Computed values

- amorphous In-Ga-Zn oxide (In:Ga:Zn = 3:2:1), O atom (bonded to 1 In, 2 Ga and 1 Zn; 3.74 Å from the defect) at an O vacancy holding two H (charge +2; as one H on metal and a hydroxyl; the missing O was bonded to 2 In and 1 Zn; nearest metals In at 1.9 Å, Zn at 2.3 Å, In at 2.6 Å, Ga at 2.9 Å and Ga at 3.3 Å): HSE06 on r2SCAN geometries (remark: such values missed their lab check; a learned potential made the glass) ¹⁷O quadrupolar coupling constant C_Q 3.66 MHz
- a-InGaZnO (In:Ga:Zn = 3:1:1), O atom (bonded to 1 In and 2 Zn; to 1 In and 3 Zn without the defect; 1.68 Å from the defect) at an O vacancy holding two H (charge +2; as one H on metal and a hydroxyl; the missing O was bonded to 3 In; nearest metals In at 1.8 Å, In at 2.5 Å, In at 2.7 Å, Zn at 3.3 Å and In at 3.5 Å): LAK on r2SCAN geometries (remark: such values missed their lab check; a learned potential made the glass) ¹⁷O quadrupolar coupling constant C_Q -4.06 MHz
- low-density non-crystalline InGaZnO4 (mass density 4.75 g/cm³), O atom (bonded to 1 In and 2 Ga; 3.51 Å from the defect) at interstitial H (charge -1; as a hydroxyl; nearest metals Ga at 2.4 Å, Zn at 2.5 Å, In at 2.5 Å, Zn at 3.0 Å and In at 3.0 Å): LAK on r2SCAN geometries (remark: such values missed their lab check; a learned potential made the glass; it may ionize in a larger cell; metals trap two of the electrons, and in HSE06 such forms are almost never as stable as charge +1) ¹⁷O quadrupolar coupling constant C_Q 4.21 MHz
- amorphous In-Zn oxide (In:Zn = 1:5), O atom (bonded to 4 Zn; 2.83 Å from the defect) at an O vacancy holding one H (charge +1; as H on metal; the missing O was bonded to 1 In and 3 Zn; nearest metals Zn at 1.9 Å, Zn at 2.0 Å, In at 2.4 Å, Zn at 2.8 Å and Zn at 3.1 Å): HSE06 on r2SCAN geometries (remark: such values missed their lab check; a learned potential made the glass) ¹⁷O quadrupolar coupling constant C_Q 2.16 MHz
- a-InGaZnO (In:Ga:Zn = 2:2:1), O atom (bonded to 3 In and 1 Zn at 2.05 to 2.18 Å), defect-free quenched configuration #8: r2SCAN with semicore states (remark: such values missed their lab check; a learned potential made the glass) ¹⁷O quadrupolar coupling constant C_Q -2.18 MHz
- a-InGaO (In:Ga = 3:1), O atom (bonded to 4 In; 2.34 Å from the defect) at an O vacancy (charge +2; the missing O was bonded to 4 In; nearest metals In at 2.4 Å, In at 2.5 Å, In at 2.6 Å, In at 3.1 Å and In at 3.2 Å): LAK on r2SCAN geometries (remark: such values missed their lab check; a learned potential made the glass; includes a lasting rearrangement of the glass) ¹⁷O quadrupolar coupling constant C_Q -1.76 MHz
- a-InGaZnO (In:Ga:Zn = 1:2:1), O atom (bonded to 2 In and 2 Ga; to 1 In and 2 Ga without the defect; 2.58 Å from the defect) at interstitial H (charge -1; as H on metal; nearest metals Ga at 1.6 Å, Ga at 2.4 Å, Ga at 2.7 Å, Ga at 2.8 Å and Zn at 3.4 Å): HSE06 on r2SCAN geometries (remark: such values missed their lab check; a learned potential made the glass; usually not the lowest form at this charge) ¹⁷O quadrupolar coupling constant C_Q -3.89 MHz
- a-InGaZnO (In:Ga:Zn = 4:2:3), O atom (bonded to 1 In and 2 Ga at 1.81 to 2.10 Å), defect-free quenched configuration #6: HSE06 on r2SCAN geometries (remark: such values missed their lab check; a learned potential made the glass) ¹⁷O quadrupolar coupling constant C_Q 5.40 MHz
- amorphous In-Ga-Zn oxide (In:Ga:Zn = 10:1:1), O atom (neighbours In at 2.09 Å (which has 5 O), In at 2.13 Å (4 O), Zn at 2.17 Å (4 O), In at 2.39 Å (5 O); 1.39 Å from the defect) at an O vacancy (charge +2; the missing O was bonded to 4 In; nearest metals In at 2.1 Å, In at 2.4 Å, In at 2.6 Å, In at 2.6 Å and Zn at 3.4 Å): DFT-r2SCAN (remark: such values missed their lab check; a learned potential made the glass) ¹⁷O quadrupolar coupling constant C_Q 2.46 MHz, electric field gradient asymmetry parameter 0.50
- a-InGaZnO (In:Ga:Zn = 3:1:2), O atom (bonded to 2 In and 1 Ga; 3.49 Å from the defect) at interstitial H (charge -1; as H on metal; nearest metals Ga at 1.7 Å, In at 1.9 Å, Zn at 2.2 Å, Ga at 3.0 Å and In at 3.4 Å): DFT-r2SCAN (remark: such values missed their lab check; a learned potential made the glass; the structure isn't a minimum in HSE06; usually not the lowest form at this charge) ¹⁷O quadrupolar coupling constant C_Q 4.85 MHz, electric field gradient asymmetry parameter 0.15
- amorphous In-Ga-Zn oxide (In:Ga:Zn = 1:1:4), O atom (bonded to 2 In and 2 Zn; to 2 In, 1 Ga and 1 Zn without the defect; 3.96 Å from the defect) at interstitial H (charge -1; as H on metal; nearest metals Zn at 1.6 Å, Zn at 1.7 Å, Zn at 2.9 Å, Ga at 3.2 Å and In at 3.5 Å): HSE06 on r2SCAN geometries (remark: such values missed their lab check; a learned potential made the glass; usually not the lowest form at this charge; includes a lasting rearrangement of the glass) ¹⁷O quadrupolar coupling constant C_Q 3.77 MHz
- a-InGaZnO (In:Ga:Zn = 1:3:2), O atom (bonded to 1 In, 1 Ga and 1 Zn; 2.75 Å from the defect) at an O vacancy holding two H (charge +2; as one H on metal and a hydroxyl; the missing O was bonded to 2 Ga and 1 Zn; nearest metals Ga at 1.9 Å, Ga at 2.0 Å, Zn at 2.9 Å, Ga at 3.3 Å and Ga at 3.3 Å): LAK on r2SCAN geometries (remark: such values missed their lab check; a learned potential made the glass) ¹⁷O quadrupolar coupling constant C_Q 4.67 MHz
- amorphous In-Zn oxide (In:Zn = 1:2), O atom (bonded to 1 In and 3 Zn; 3.46 Å from the defect) at an O vacancy holding one H (charge -1; as H on metal; the missing O was bonded to 2 In and 2 Zn; nearest metals Zn at 1.9 Å, Zn at 2.0 Å, In at 2.2 Å, In at 2.4 Å and Zn at 3.3 Å): HSE06 on r2SCAN geometries (remark: such values missed their lab check; a learned potential made the glass; it may ionize in a larger cell; metals trap two of the electrons, and in HSE06 such forms are almost never as stable as charge +1; the sign means little, as η is near 1) ¹⁷O quadrupolar coupling constant C_Q 1.69 MHz
- a-InZnO (In:Zn = 1:3), O atom (bonded to 1 In and 3 Zn at 1.92 to 2.20 Å) (the lower in coupling of 2 such), defect-free quenched configuration #3: DFT-r2SCAN (remark: such values missed their lab check; a learned potential made the glass) ¹⁷O quadrupolar coupling constant C_Q 2.04 MHz, electric field gradient asymmetry parameter 0.78
- a-GaZnO (Ga:Zn = 2:1), O atom (bonded to 2 Ga and 1 Zn; to 3 Ga and 1 Zn without the defect; 1.91 Å from the defect) at an O vacancy (charge +2; the missing O was bonded to 1 Ga and 2 Zn; nearest metals Ga at 1.9 Å, Zn at 2.9 Å, Ga at 2.9 Å, Zn at 3.0 Å and Zn at 3.1 Å): LAK on r2SCAN geometries (remark: such values missed their lab check; a learned potential made the glass) ¹⁷O quadrupolar coupling constant C_Q 3.75 MHz
- a-GaZnO (Ga:Zn = 1:2), O atom (bonded to 2 Ga and 1 Zn; 2.75 Å from the defect) (the lower in coupling of 2 such) at an O vacancy (charge +2; the missing O was bonded to 1 Ga and 2 Zn; nearest metals Zn at 2.1 Å, Ga at 2.5 Å, Zn at 2.5 Å, Ga at 2.6 Å and Ga at 3.7 Å): LAK on r2SCAN geometries (remark: such values missed their lab check; a learned potential made the glass) ¹⁷O quadrupolar coupling constant C_Q 4.01 MHz
- amorphous In-Ga-Zn oxide (In:Ga:Zn = 1:4:1), O atom (bonded to 2 Ga and 1 Zn at 1.81 to 1.94 Å), defect-free, quenched sample 2: HSE06 on r2SCAN geometries (remark: such values missed their lab check; a learned potential made the glass) ¹⁷O quadrupolar coupling constant C_Q 5.02 MHz
- amorphous-phase Ga2O3, O atom (bonded to 3 Ga at 1.81 to 1.94 Å) (the higher in coupling of 2 such), defect-free quenched configuration #1: DFT-r2SCAN (remark: such values missed their lab check; a learned potential made the glass) ¹⁷O quadrupolar coupling constant C_Q 5.81 MHz, electric field gradient asymmetry parameter 0.24
- a-InGaZnO (In:Ga:Zn = 2:1:2), O atom (bonded to 2 In and 2 Zn; 3.20 Å from the defect) at an O vacancy (charge +2; the missing O was bonded to 2 Ga and 1 Zn; nearest metals Zn at 2.1 Å, Ga at 2.3 Å, Ga at 2.8 Å, Zn at 3.1 Å and In at 3.1 Å): HSE06 on r2SCAN geometries (remark: such values missed their lab check; a learned potential made the glass) ¹⁷O quadrupolar coupling constant C_Q -3.37 MHz
- a-InGaZnO (In:Ga:Zn = 5:1:6), O atom (bonded to 3 In at 2.08 to 2.14 Å), defect-free quenched configuration #3: DFT-r2SCAN (remark: such values missed their lab check; a learned potential made the glass) ¹⁷O quadrupolar coupling constant C_Q 3.56 MHz, electric field gradient asymmetry parameter 0.52
- a-InGaZnO (In:Ga:Zn = 2:1:3), O atom (bonded to 1 In, 1 Ga and 2 Zn; 3.95 Å from the defect) at interstitial H (charge +1; as a hydroxyl; nearest metals Zn at 2.5 Å, Zn at 2.5 Å, In at 2.7 Å, Zn at 2.7 Å and In at 3.0 Å): DFT-r2SCAN (remark: such values missed their lab check; a learned potential made the glass) ¹⁷O quadrupolar coupling constant C_Q -2.41 MHz, electric field gradient asymmetry parameter 0.60
- amorphous In-Ga-Zn oxide (In:Ga:Zn = 1:1:2), O atom (bonded to 3 In and 1 Zn at 2.05 to 2.49 Å), defect-free, quenched sample 5: r2SCAN with semicore states (remark: such values missed their lab check; a learned potential made the glass) ¹⁷O quadrupolar coupling constant C_Q 3.47 MHz
- amorphous In-Ga-Zn oxide (In:Ga:Zn = 1:3:6), O atom (bonded to 1 In and 3 Zn; to 2 In and 2 Zn without the defect; 3.64 Å from the defect) at interstitial H (charge -1; as a hydroxyl; nearest metals Zn at 2.4 Å, Zn at 2.5 Å, Zn at 2.6 Å, Ga at 2.6 Å and Zn at 3.0 Å): LAK on r2SCAN geometries (remark: such values missed their lab check; a learned potential made the glass; metals trap two of the electrons, and in HSE06 such forms are almost never as stable as charge +1; includes a lasting rearrangement of the glass) ¹⁷O quadrupolar coupling constant C_Q 2.40 MHz